Computed values

We ran DFT (PBEsol) on h-BN-like AlN constrained to flat layers with 8.33% cation-site Y forming continuous columns along [0001] (stress-free, Al44Y4N48 cell) (remark: not checked against measurements) and found that its energy referenced to the wurtzite polymorph is 240.0 meV per formula unit.
We ran PBEsol + Boltzmann transport with a constant relaxation time on hexagonal Al5Ba3 (P6_3/mmc, #194) (r2SCAN structure) (remark: the same calculation in r2SCAN missed its lab check on Hall coefficients for a constant mean free path; the mean Hall coefficient's sign depends on the scattering that is assumed) and found that its ordinary Hall coefficient R_0 at 295 K in a weak field parallel to a (negative for electron-like carriers) is 2.32 ×10⁻¹⁰ m³/C, its ordinary part of the weak-field Hall coefficient at 295 K for H//c (R_H < 0 if electron-like) is -10.4 ×10⁻¹⁰ m³/C and its direction-averaged ordinary low-field Hall coefficient R_H at 295 K (negative for electrons) is -1.94 ×10⁻¹⁰ m³/C.
When the reaction Ru(EtCp)(NC4H4) → C11H12NRu* + H* (by C-H scission; Ru(EtCp)(NC4H4) = (ethylcyclopentadienyl)(pyrrolyl)ruthenium) at a full inhibitor layer of butanethiol (bound by BuSH → C4H9S* + ½ H2; 5.7 per nm²) on bare Ru(0001) (1.57 nm² cell) is calculated with r2SCAN+rVV10 (remark: not checked against measurements; from a constrained structure, not a true saddle; the inhibitors move aside, over an unknown barrier), the transition-state level, with the zero of energy at the separated reactants is 4.82 eV, the activation barrier relative to the adsorbed state is 5.33 eV and the ΔE_TS, inhibited minus uninhibited surface, each at its best site is 8.27 eV.
When a substrate-free film of 4 cation layers cut parallel to (0001) from a wurtzite-type AlN crystal (P63mc) (2×2 cell, with 1 × (N³⁻ added on the positive face and N³⁻ taken off on the negative face) per 33 Å² cell) is calculated with r2SCAN+rVV10 (remark: not checked against measurements), the σ_surf along the 6.20 Å cell vector (tension-positive convention) is -0.70 N/m, the surface stress perpendicular to the 6.20 Å cell edge (tensile positive) is -0.69 N/m and the unsigned shear surface stress along the cell's 6.20 Å side is 0.01 N/m.
When F on O's site in amorphous InGaZnO4 (cooled at 3 K/ps) (at an O site originally bonded to Ga at 1.85 Å, Zn at 1.96 Å, In at 2.16 Å, In at 2.38 Å) is calculated with DD-PBE0 (remark: a learned potential made the glass; not checked against measurements; one site in one model), the energy of reaction of ½F2 with the oxygen vacancy of charge 0 to give a filled site of charge +1 (Fermi level at the bottom of the conduction band, negative if energetically favourable) is -3.34 eV and the energy of reaction of ½F2 with the oxygen vacancy of charge +2 to give a filled site of charge +1 (Fermi level at the bottom of the conduction band, negative if energetically favourable) is -5.75 eV.
We ran r2SCAN+rVV10 on wurtzite-type AlN with scandium substituted on 25% of the cation sites ((0001) film at -1% biaxial strain, one quasi-random Al36Sc12N48 cell, lowest unconstrained path found for polarization reversal in 48 formula units) (remark: not checked against measurements) and found that its ferroelectric switching barrier is 83.9 meV per formula unit.
We ran HSE06 hybrid DFT on Ge-site Cd in zinc-blende Ge0.5Si0.5 (with the pure elements as reservoirs) (remark: not checked against measurements) and found that its midgap formation energy is 2.47 eV, its stable charge state q at midgap E_F is -1 e, its formation energy at the VBM for charge state 0 is 2.48 eV, its formation energy at the VBM for charge state -1 is 3.02 eV and its formation energy at the VBM for charge state -2 is 3.73 eV.
When the Σ9 (111)/(-1-15)[1-10] asymmetric tilt grain boundary in bcc Nb is calculated with LAK + Landauer transport (remark: the same calculation in r2SCAN missed its lab check), the ASR (area-specific resistance) is 0.845 fΩ m², the ⟨R⟩ for electrons impinging from the (111) grain is 60.8 %, the ⟨R⟩ for electrons impinging from the (-1-15) grain is 61.8 % and the Landauer G/A is 0.7253 ×10¹⁵ S/m².
When Sb-site Si in cubic AlSb (F-43m, #216) is calculated with r2SCAN+rVV10, the Bader charge of the Si atom in charge state -1 is -2.29 e.
When the reaction GaClI(g) → GaI(g) + Cl(g) is calculated with ωB97M-V//ωB97X-D3(BJ) (remark: not checked against measurements), the bond dissociation energy D_0 is 2.16 eV.
We ran RPBE on rescaled r2SCAN geometries on one helium atom captured by a single vacancy in cubic Cu (Fm-3m, #225) (remark: not checked against measurements) and found that its log₁₀ c_v for 50% He trapping at 100 °C (c_v in vacancies per host atom) is -32.8, its log₁₀ c_v for 50% He trapping at 400 °C (c_v in vacancies per host atom) is -18.1 and its log₁₀ c_v for 50% He trapping at 800 °C (c_v in vacancies per host atom) is -11.2.
When a Cr interstitial in monoclinic HfO2 (P2_1/c, #14) (with the pure elements as reservoirs) is calculated with r2SCAN with HSE06 band edges (remark: a lower state may be missing; not checked against measurements), the midgap formation energy is 1.52 eV and the stable charge state q at midgap E_F is 2 e.